Simulation summary

gaseous SiCpH2, name: (cyclopentadienyl)dihydridosilicon by ωB97M-V//ωB97X-D3(BJ) => E(anion, optimized) − E(anion, neutral geometry) -0.67 eV